Calculated properties

Ca4TcN5 [I4] | DFT-r2SCAN | mean Bader basin volume V_Bader of Ca: 12.0 Å^3 | mean Bader basin volume V_Bader of Tc: 11.2 Å^3 | mean Bader basin volume V_Bader of N: 15.8 Å^3
CuAgSn [F-43m] | DFT-r2SCAN | mean Bader basin volume V_Bader of Cu: 14.2 Å^3 | mean Bader basin volume V_Bader of Ag: 20.2 Å^3 | mean Bader basin volume V_Bader of Sn: 23.0 Å^3
SrYPd4In2 [P-6m2] | DFT-r2SCAN | mean Bader basin volume V_Bader of Sr: 19.6 Å^3 | mean Bader basin volume V_Bader of Y: 15.4 Å^3 | mean Bader basin volume V_Bader of Pd: 23.6 Å^3 | mean Bader basin volume V_Bader of In: 22.1 Å^3
Ca2Ni4AlSn3 [P-4m2] | DFT-r2SCAN | mean Bader basin volume V_Bader of Ca: 14.0 Å^3 | mean Bader basin volume V_Bader of Ni: 19.0 Å^3 | mean Bader basin volume V_Bader of Al: 11.9 Å^3 | mean Bader basin volume V_Bader of Sn: 24.3 Å^3
C24H30N6O6S2 [P-1] | r2SCAN+rVV10 | mean Bader basin volume V_Bader of C: 10.3 Å^3 | mean Bader basin volume V_Bader of H: 5.1 Å^3 | mean Bader basin volume V_Bader of O: 17.7 Å^3 | mean Bader basin volume V_Bader of N: 16.7 Å^3 | mean Bader basin volume V_Bader of S: 5.1 Å^3
Ca2IrInN [P4/mmm] | DFT-r2SCAN | mean Bader basin volume V_Bader of Ca: 13.4 Å^3 | mean Bader basin volume V_Bader of Ir: 27.1 Å^3 | mean Bader basin volume V_Bader of In: 33.5 Å^3 | mean Bader basin volume V_Bader of N: 12.3 Å^3
elpasolite Rb2NaAlF6 | DFT-r2SCAN | mean Bader basin volume V_Bader of Rb: 22.5 Å^3 | mean Bader basin volume V_Bader of Na: 8.1 Å^3 | mean Bader basin volume V_Bader of Al: 3.0 Å^3 | mean Bader basin volume V_Bader of F: 14.2 Å^3
Sc2ZnAs [Amm2] | DFT-r2SCAN | mean Bader basin volume V_Bader of Sc: 12.4 Å^3 | mean Bader basin volume V_Bader of Zn: 23.5 Å^3 | mean Bader basin volume V_Bader of As: 27.7 Å^3
Mo2B3 [Cmcm] | DFT-r2SCAN | mean Bader basin volume V_Bader of Mo: 12.0 Å^3 | mean Bader basin volume V_Bader of B: 7.6 Å^3
Cu2CoSnS4 [I-42m] | DFT-r2SCAN | mean Bader basin volume V_Bader of Cu: 13.6 Å^3 | mean Bader basin volume V_Bader of Co: 13.0 Å^3 | mean Bader basin volume V_Bader of Sn: 18.7 Å^3 | mean Bader basin volume V_Bader of S: 24.0 Å^3
Y2ScAuN [P4/mmm] | DFT-r2SCAN | mean Bader basin volume V_Bader of Y: 15.7 Å^3 | mean Bader basin volume V_Bader of Sc: 12.3 Å^3 | mean Bader basin volume V_Bader of Au: 40.7 Å^3 | mean Bader basin volume V_Bader of N: 14.9 Å^3
Hf3TiO8 [I-42m] | DFT-r2SCAN | mean Bader basin volume V_Bader of Hf: 9.7 Å^3 | mean Bader basin volume V_Bader of Ti: 7.2 Å^3 | mean Bader basin volume V_Bader of O: 11.8 Å^3
Na2Ca3I8 [C2/m] | r2SCAN+rVV10 | mean Bader basin volume V_Bader of Na: 10.4 Å^3 | mean Bader basin volume V_Bader of Ca: 14.6 Å^3 | mean Bader basin volume V_Bader of I: 54.8 Å^3
La2ScAu3Al4 [P-4m2] | DFT-r2SCAN | mean Bader basin volume V_Bader of La: 23.1 Å^3 | mean Bader basin volume V_Bader of Sc: 13.0 Å^3 | mean Bader basin volume V_Bader of Au: 34.3 Å^3 | mean Bader basin volume V_Bader of Al: 13.6 Å^3
Sc5Ag2 [Ibam] | DFT-r2SCAN | mean Bader basin volume V_Bader of Sc: 15.3 Å^3 | mean Bader basin volume V_Bader of Ag: 39.7 Å^3
ScTiAg4Al2 [P4/mmm] | DFT-r2SCAN | mean Bader basin volume V_Bader of Sc: 11.0 Å^3 | mean Bader basin volume V_Bader of Ti: 11.1 Å^3 | mean Bader basin volume V_Bader of Ag: 22.1 Å^3 | mean Bader basin volume V_Bader of Al: 12.8 Å^3
LaRh5P3 [Cmcm] | DFT-r2SCAN | mean Bader basin volume V_Bader of La: 21.1 Å^3 | mean Bader basin volume V_Bader of Rh: 15.8 Å^3 | mean Bader basin volume V_Bader of P: 14.2 Å^3
Sc12Co5In [Immm] | DFT-r2SCAN | mean Bader basin volume V_Bader of Sc: 14.1 Å^3 | mean Bader basin volume V_Bader of Co: 26.0 Å^3 | mean Bader basin volume V_Bader of In: 41.2 Å^3
Ag2GeF6 [P21/c] | DFT-r2SCAN | mean Bader basin volume V_Bader of Ag: 18.2 Å^3 | mean Bader basin volume V_Bader of Ge: 5.4 Å^3 | mean Bader basin volume V_Bader of F: 13.0 Å^3
IrAgZn4 [C2/m] | DFT-r2SCAN | mean Bader basin volume V_Bader of Ir: 19.4 Å^3 | mean Bader basin volume V_Bader of Ag: 17.6 Å^3 | mean Bader basin volume V_Bader of Zn: 12.3 Å^3
FePO4 [Cmcm] | r2SCAN+U | mean Bader basin volume V_Bader of Fe: 7.7 Å^3 | mean Bader basin volume V_Bader of P: 2.8 Å^3 | mean Bader basin volume V_Bader of O: 13.6 Å^3
Mg3Pd2Ag3 [P-62m] | DFT-r2SCAN | mean Bader basin volume V_Bader of Mg: 5.9 Å^3 | mean Bader basin volume V_Bader of Pd: 25.6 Å^3 | mean Bader basin volume V_Bader of Ag: 22.8 Å^3
MgPtF6 [C2/m] | r2SCAN+rVV10 | mean Bader basin volume V_Bader of Mg: 4.6 Å^3 | mean Bader basin volume V_Bader of Pt: 12.1 Å^3 | mean Bader basin volume V_Bader of F: 13.5 Å^3
Ca2InSi [Amm2] | DFT-r2SCAN | mean Bader basin volume V_Bader of Ca: 15.9 Å^3 | mean Bader basin volume V_Bader of In: 39.4 Å^3 | mean Bader basin volume V_Bader of Si: 38.7 Å^3
La2Te5O13 [P-1] | r2SCAN+rVV10 | mean Bader basin volume V_Bader of La: 18.0 Å^3 | mean Bader basin volume V_Bader of Te: 18.9 Å^3 | mean Bader basin volume V_Bader of O: 15.3 Å^3
ZrTiCo11 [Imm2] | DFT-r2SCAN | mean Bader basin volume V_Bader of Zr: 13.7 Å^3 | mean Bader basin volume V_Bader of Ti: 9.5 Å^3 | mean Bader basin volume V_Bader of Co: 12.2 Å^3
ThCr2Si2-type LaNi2As2 | DFT-r2SCAN | mean Bader basin volume V_Bader of La: 21.0 Å^3 | mean Bader basin volume V_Bader of Ni: 12.9 Å^3 | mean Bader basin volume V_Bader of As: 19.9 Å^3
Sr10Mg2Fe3Mo5O30 [P-1] | r2SCAN+U | mean Bader basin volume V_Bader of Sr: 15.7 Å^3 | mean Bader basin volume V_Bader of Mg: 4.5 Å^3 | mean Bader basin volume V_Bader of Fe: 7.4 Å^3 | mean Bader basin volume V_Bader of Mo: 8.7 Å^3 | mean Bader basin volume V_Bader of O: 12.8 Å^3
Sr5Ge4 [C2/m] | DFT-r2SCAN | mean Bader basin volume V_Bader of Sr: 22.5 Å^3 | mean Bader basin volume V_Bader of Ge: 40.3 Å^3
beta-Y2NCl3 | DFT-r2SCAN | mean Bader basin volume V_Bader of Y: 14.0 Å^3 | mean Bader basin volume V_Bader of N: 17.9 Å^3 | mean Bader basin volume V_Bader of Cl: 29.9 Å^3
Sr4Th3ZrN8 [R-3m] | DFT-r2SCAN | mean Bader basin volume V_Bader of Sr: 17.6 Å^3 | mean Bader basin volume V_Bader of Th: 19.0 Å^3 | mean Bader basin volume V_Bader of Zr: 12.4 Å^3 | mean Bader basin volume V_Bader of N: 17.2 Å^3
Cu8Zn3 [C2/m] | DFT-r2SCAN | mean Bader basin volume V_Bader of Cu: 12.0 Å^3 | mean Bader basin volume V_Bader of Zn: 11.8 Å^3